DFT results

1. amorphous SiO2 with 4.1 F per nm², etch step (*O)SiF3 + HCl(g) → *OH + SiClF3(g) (HCl breaking the last Si-O back bond; once the site has reacted with 2 HF), at the Si that starts bonded to F at 1.56, F at 1.57, F at 1.57 and O at 1.60 Å, whose 1.60 Å bond breaks, 1.45 nm² cell: r2SCAN+rVV10 (remark: not checked against measurements; one patch of a glass that a learned potential made; one site of one small amorphous model; the surface is metastable, as it has a lower form) pre-reaction adsorption energy (negative = favorable) -0.26 eV, E(separated products) − E(separated reactants) 0.51 eV, reaction energy from separated reactants to adsorbed products 0.14 eV, desorption energy of the gas-phase product 0.37 eV
2. (0001) surface of β-Si3N4 covered with NH2 (6.0 nm⁻²) and NH (6.0 nm⁻²), reaction N-H* + Ti(C5Me5)(OMe)3 → N-Ti(C5Me5)(OMe)2* + MeOH (first ligand exchange), 1.50 nm² surface cell: HSE06-D3(BJ)//r2SCAN+rVV10 with a ωB97M-V cluster correction (remark: not checked against measurements) adsorption energy prior to reaction (negative values indicate binding) -0.97 eV, E(separated products) − E(separated reactants) -0.03 eV, reaction energy from isolated reactants to adsorbed products (before desorption) -0.49 eV, desorption energy of the gas-phase product 0.46 eV
3. Si(110), with one F on each top Si atom, etch step (*Si)(*SiF)2SiF + Cl2(g) → (*Si)(*SiF)SiClF + *SiClF (Cl2 breaking the Si-Si chain bond), 1.25 nm² cell: HSE06-D3(BJ)//r2SCAN+rVV10 (remark: not checked against measurements) pre-reaction adsorption energy (negative = favorable) -0.22 eV, reaction energy ΔE_r (product relative to isolated reactants) -1.55 eV
4. Ge(110)-Cl surface, reaction SiH4(g) + Cl* → SiH3* + HCl(g) (exchange with a surface group; the two bonds swap partners) at a surface Ge atom, surface cell area 1.36 nm²: rev-vdW-DF2//r2SCAN+rVV10 (remark: not checked against measurements; includes the strain of a crowded layer) adsorption energy prior to reaction, negative for binding -0.27 eV, energy of reaction between isolated reactants and isolated products -0.06 eV
5. Al2O3(0001) (α phase, clean surface), etch step COF2(g) → COF (on 1 Al and 1 O) + F (on 1 Al), with the surface's Al-Al, Al-O and Al-O parted (COF2 breaking its C-F bond), 1.37 nm² supercell: RPBE//r2SCAN+rVV10 (remark: not checked against measurements) pre-reaction adsorption energy (negative = favorable) -0.34 eV, reaction energy ΔE_r (product relative to isolated reactants) -2.30 eV